Calculated properties

Compound & Case & Method & Remark & Result \\
\hline
MoO(C$_{2}$H$_{4}$)F$_{3}$ adsorbed on the Mo (110) facet & - & rev-vdW-DF2 & - & q$_{Bader}$(ads) -2.18 e; ΔWF on adsorption, 1.12 nm² per adsorbate 0.36 eV; ω$_{max}$ of the adsorbate (harmonic) 3004 cm-1 \\
underdense amorphous InGaZnO$_{4}$ of density 4.75 g/cm³ & O atom (neighbours Zn at 1.97 Å (which has 4 O), In at 2.03 Å (4 O), In at 2.15 Å (6 O)), pristine structure from quench run 3, 1 eV line broadening, absolute energy scale set by the measured peak of ZnO & r2SCAN with a full core hole & not checked against measurements; a learned potential made the glass & σ$_{peak}$ (O K-edge absorption, 1st of 3 peaks) 0.83 Mb; oxygen K-edge photoabsorption cross section at peak 2 of 3 0.79 Mb; O K-edge XANES peak cross-section (peak 3 of 3) 0.37 Mb \\
clean Mo(110) vs. a-Si$_{3}$N$_{4}$ bearing 4.3 NH$_{2}$/nm² and 4.3 NH/nm² & initial uptake of MoCl5 after the inhibitor trimethylamine (100 Pa; a full layer wherever it stays), p$_{precursor}$ = 10 Pa & transition-state theory on optB88-vdW//r2SCAN+rVV10 (no better than guessing on published processes) & r2SCAN+rVV10 missed its lab check on sticking probabilities; first steps on ideal surfaces, not a film's selectivity; one patch of a glass that a learned potential made; the slab has a lower form; this approach missed its lab check on selectivity; uptake on Mo(110) may be too high; uptake on Si3N4 may be too high & orders of magnitude by which uptake on Mo(110) is faster than on Si$_{3}$N$_{4}$ at 250 °C 0.0; orders of magnitude by which uptake on Mo(110) is faster than on Si$_{3}$N$_{4}$ at 400 °C 0.0; orders of magnitude by which uptake on Mo(110) is faster than on Si$_{3}$N$_{4}$ at 550 °C 0.4 \\
gas-phase dissociative ionization e⁻ + InH2(SMe) → InH2 + SMe⁺ + 2 e⁻ & - & PBE0-D3(BJ)//ωB97X-D3(BJ) & not checked against measurements & E$_{th}$ (thermochemical, 0 K) 12.16 eV \\
the aqueous cleavage of the Si-O bond of Si(OH)2F-OSiH3 (a cluster model of SiO2) by NH2O⁻ & 3 further explicit waters, etchant at 1 mol/L, associative path & r2SCAN-D4/SMD//B3LYP-D4 & this method missed its lab check; the change with temperature is unreliable & common logarithm of the transition-state theory (TST) rate per bond per second in 1 molar etchant at 80 °C 3.4 \\
Al$_{2}$O$_{3}$ (amorphous) & one Ne atom, diffusion bottleneck of a single cell, in an Al5O5 ring, centered 1.81 Å from the closest atom of the guest-free glass, closest contact d(Ne–O) = 2.13 Å & rev-vdW-DF2 on r2SCAN+rVV10 geometries & not checked against measurements; a learned potential made the glass; bonds of the glass change & percolation barrier for permeation through the glass, measured from the free gas 3.03 eV; diffusion activation energy E$_{D}$ (maximum along the most favourable pathway through the glass, measured from the most stable site) 2.43 eV \\
reaction CNH$_{2}$(a) → CNH(a) + H(a) on PtSi(011), Si termination, b < a < c axis convention & - & rev-vdW-DF2 & this method missed its lab check; the surface itself rearranges & barrier height from the adsorbed reactant to the transition state 0.96 eV \\
aqueous [Al(C5H7O2)(OH)(H2O)3]⁺ & octahedral, singlet, ligand bound by 2 carbonyl O; ligand, in any protonation state: acetylacetonate & B3LYP-D4/C-PCM with no outer waters & - & length of the O–H bond to the most positive H atom 0.972 Å; zero-point vibrational energy 530.0 kJ/mol; coordination number of Al 6 \\
reaction Ru(MeCp)2* → Ru(cyclo[C(CH2)CHCHCHCH])(MeCp)* + H* on Ru(0001) & - & RPBE//rev-vdW-DF2 & the reactant is unbound in this method, so this means little & barrier height from the adsorbed reactant to the transition state 0.70 eV \\
otherwise H-terminated Si(001)-2×1 & band of the scissor of BH2 bonded to two Si (one mode per cell) at the reacting site after the step B2H6(g) → BH3* + BH3(g) (at the two atoms of one dimer (bare Si and bare Si)), cell covering 2.4 square nanometres & DFT-PBEsol & the product may have lower forms & harmonic vibrational frequency 1006 cm-1 \\
reaction TiCpNCl2* → TiCpCl2* + N* on N/Ti-terminated TiN(100) & - & rev-vdW-DF2 & this method missed its lab check; DFT didn't follow the whole path & barrier height from the adsorbed reactant to the transition state 1.89 eV \\
amorphous indium gallium zinc oxide with an atomic ratio of In:Ga:Zn = 1:3:6 & O atom (bonded to 3 Ga and 1 Zn; 2.97 Å from the defect) at an O vacancy (charge 0; the missing O was bonded to 1 Ga and 3 Zn; nearest metals Ga at 1.6 Å, Zn at 1.6 Å, Zn at 1.9 Å, Zn at 2.5 Å and Zn at 3.3 Å) & HSE06 on r2SCAN geometries & such values missed their lab check; a learned potential made the glass & electric quadrupole coupling constant C_Q of the O-17 nucleus -2.34 MHz \\